DFT results

With PBE+D3, we obtain for LaRbO2 (11-20) (space group R-3m) (slab thickness = 5.6 Å) an ionization potential of 2.71 eV. With DFT (PBEsol), we obtain for c-BN (110) (slab thickness = 19.1 Å) an ionization potential of 6.75 eV. With DFT (PBEsol), we obtain for PtK2H4 (100) (space group I4/mmm) (slab thickness = 5.7 Å) an ionization potential of 4.82 eV. With DFT (PBE), we obtain for hexagonal Y2O3 (0001) (space group P-3m1) (slab thickness = 17.7 Å) an ionization potential of 6.30 eV. With DFT (PBEsol), we obtain for ordered Zr0.5Ti0.5O2 (010) (space group P2_1/m) (slab thickness = 3.8 Å) an ionization potential of 7.60 eV. Calculations on the (010) surface of MgSiAs2 (space group Pna21) (12.6 Å film) with DFT (PBE) yield an ionization potential of 5.31 eV. With hybrid DFT (HSE06), we obtain for the (110) surface of SnGeO4 (space group I41md) (4.7 Å film) an ionization potential of 9.41 eV. With PBE+D4, we obtain for B2 KCl (110) (space group Pm-3m) (slab thickness = 13.6 Å) an ionization potential of 5.56 eV. Experiment gives KCl (phase not stated) an ionisation energy of 8.6 eV (valence band below vacuum level, electron absorption). Calculations on AgLiF4 (001) (space group P2_1/c) (slab thickness = 8.1 Å) with DFT (PBEsol) yield an ionization potential of 8.79 eV. With hybrid DFT (HSE06), we obtain for C (110) (space group Fd-3m) (slab thickness 8.8 Å, H-passivated) an ionization potential of 3.76 eV. Calculations on the Te(Se) defect in a sheet of GeSe (1 out of 18) with DFT (LDA) yield an ionization potential of 4.78 eV. Calculations on CdLi4P2 (11-20) (space group R-3m) (slab thickness = 4.4 Å) with DFT (PBE) yield an ionization potential of 3.80 eV. Calculations on ordered Ga0.5Al0.5N (010) (space group Cm) (slab thickness = 6.3 Å) with PBE+D3 yield an ionization potential of 5.77 eV. With DFT (PBE), we obtain for a two-dimensional structure of WSeS (remark: doubtful) an ionization potential of 5.48 eV. Calculations on vanadium replacing tungsten in a sheet of WS2 (dopant: V, 14.3%) with hybrid DFT (HSE06) (remark: doubtful: the step to a band edge, which was taken from another method's bands, may not hold here) yield an ionization potential of 6.00 eV. With revPBE+D3(BJ), we obtain for Al2GaPAs2 (010) (space group Imm2) (slab thickness = 6.0 Å) an ionization potential of 5.24 eV. With LAK, we obtain for the neutral Bi(Sb) defect in a sheet of BiSnSbTe4 (28 atoms/cell) (remark: doubtful) an ionization potential of 4.84 eV. Calculations on the (11-20) surface of InAl2N3 (space group P3m1) (9.8 Å film) with optB86b-vdW yield an ionization potential of 5.41 eV. With DFT (PBE), we obtain for K2PtCl6-type TiRb2Cl6 (111) (slab thickness = 17.7 Å) an ionization potential of 6.70 eV. Calculations on Al2NP (11-20) (space group P3m1) (slab thickness = 7.0 Å) with DFT (PBE) yield an ionization potential of 5.32 eV. Calculations on γ-AlLiO2 (001) (slab thickness = 9.4 Å) with DFT (PBEsol) yield an ionization potential of 6.36 eV. Calculations on N-phase NbNaO3 (11-20) (slab thickness = 11.0 Å) with DFT (PBE) yield an ionization potential of 6.57 eV. With PBE0@PBE, we obtain for a two-dimensional structure of Ga3SbTe6 an ionization potential of 5.44 eV. With DFT (PBEsol), we obtain for the (11-20) surface of AlBN2 (space group P3m1) (4.3 Å film) an ionization potential of 5.00 eV. With DFT (r2SCAN), we obtain for a two-dimensional structure of SnHfS4 (space group C2/m) (2 layers thick) an ionization potential of 6.87 eV. Calculations on ZnHgCdS3 (11-20) (space group P3m1) (slab thickness = 6.0 Å) with HSE06@PBE yield an ionization potential of 6.51 eV. Calculations on the (001) surface of ZnSb2O6 (space group P42/mnm) (18.7 Å film) with HSE06@PBE yield an ionization potential of 8.55 eV. Calculations on Ga2InP3 (110) (space group Cmc2_1) (slab thickness = 3.9 Å) with DFT (PBE) yield an ionization potential of 5.64 eV. With DFT (PBEsol), we obtain for a thin (001)-oriented layer of PbTe (≈10 Å thick, Pb → Sn substitution at the outermost Pb sites) an ionization potential of 4.33 eV. With DFT (PBE), we obtain for ZnHg2SSe2 (010) (space group Cm) (slab thickness = 4.2 Å) an ionization potential of 5.60 eV. Calculations on a (11-20) film of CdHgTe2 (about 9 Å thick ({110} on the underlying cubic axes)) with LAK yield an ionization potential of 5.20 eV. With HSE06@PBE, we obtain for BaS (11-20) (space group P6_3/mmc) (slab thickness = 6.6 Å) an ionization potential of 4.51 eV. Experimentally, BaS (cubic, Fm-3m) has an ionisation energy of 4.9 eV (298 K, photoelectric threshold).